Computed values

| Formula | Space group | System | measured | Theory | Result |
|---|---|---|---|---|---|
| CsAs2Te4 | P1 | - | - | an independent-particle absorption spectrum (r2SCAN+rVV10, shifted to HSE06's gap) | computed offset of the absorption edge above E$_{g}$ 0.33 eV; birefringence at 589 nm 0.679; index of refraction at 589 nm 3.90 |
| Mg$_{2}$CdTe$_{3}$ | Cc, #9 | - | - | an independent-particle absorption spectrum (r2SCAN, shifted to G0W0's gap) | computed offset of the absorption edge above E$_{g}$ 0.03 eV; birefringence at 589 nm 0.009; index of refraction at 589 nm 2.43 |
| Ba$_{4}$Ag$_{4}$Si$_{2}$Te$_{9}$ | Pbam, #55 | - | - | an independent-particle absorption spectrum (r2SCAN+rVV10, shifted to HSE06's gap) | computed offset of the absorption edge above E$_{g}$ 0.66 eV; birefringence at 589 nm 0.149; index of refraction at 589 nm 3.54 |
| PbTi(BO$_{3}$)$_{2}$ | R$\bar{3}$, #148 | - | - | an independent-particle absorption spectrum (r2SCAN, shifted to HSE06's gap) | computed offset of the absorption edge above E$_{g}$ 0.19 eV; birefringence at 589 nm 0.076; index of refraction at 589 nm 2.13 |
| jeppeite (K2Ti6O13) | C2/m | gap: HSE06, wavelength: 589, thickness: 500 | - | an independent-particle absorption spectrum (r2SCAN, shifted to HSE06's gap) | computed offset of the absorption edge above E$_{g}$ 0.07 eV; index of refraction at 589 nm 2.17; birefringence at 589 nm 0.119 |
| Pb$_{3}$(BO$_{3}$)$_{2}$ | C2/m, #12 | - | - | an independent-particle absorption spectrum (r2SCAN, shifted to HSE06's gap) | computed offset of the absorption edge above E$_{g}$ 0.15 eV; birefringence at 589 nm 0.137; index of refraction at 589 nm 2.07 |
| CsAlS$_{2}$ | C2/c, #15 | - | - | an independent-particle absorption spectrum (r2SCAN+rVV10, shifted to HSE06's gap) | computed offset of the absorption edge above E$_{g}$ 0.42 eV; birefringence at 589 nm 0.002; index of refraction at 589 nm 2.04 |
| chalcopyrite ZnGeP$_{2}$ | I$\bar{4}$2d, #122 | - | size of the birefringence = 0.04 (chalcopyrite, approximate), refractive index = 3.14 (at 2300 nm) | an independent-particle absorption spectrum (r2SCAN+rVV10, shifted to HSE06's gap) | computed offset of the absorption edge above E$_{g}$ 0.60 eV; birefringence at 589 nm 0.046; index of refraction at 589 nm 3.57 |